Calculated properties

At the hybrid DFT (HSE06) level, a Sc atom occupying a Hf lattice site neighboring a Ta atom occupying a Hf lattice site in monoclinic HfO2 (charge -1, spin 1/2, about C1 symmetry, nucleus: Ta with 7 O at 2.01 to 2.24 Å, part of the defect and with the most spin) (remark: transition-metal guests' couplings missed their lab check; much of the isotropic part may be the PAW potential's error; the PAW potential made test molecules' isotropic parts too large; the orbital term is left out, and may be large; the isotropic part lacks core polarization; in a test radical the isotropic part was over 25% off the all-electron value) shows an isotropic ¹⁸¹Ta hyperfine coupling a of -461 MHz.
According to hybrid DFT (HSE06), a Ta atom occupying a Ga lattice site in zinc-blende GaAs (F-43m, #216) (charge 0, spin 1, about Td symmetry, nucleus: Ta with 4 As at 2.52 Å, part of the defect and with the most spin) (remark: transition-metal guests' couplings missed their lab check; much of the isotropic part may be the PAW potential's error; the PAW potential made test molecules' isotropic parts too large; the orbital term is left out, and may be large; the isotropic part lacks core polarization; in a test radical the isotropic part was over 25% off the all-electron value) has an isotropic ¹⁸¹Ta hyperfine coupling a of -132 MHz.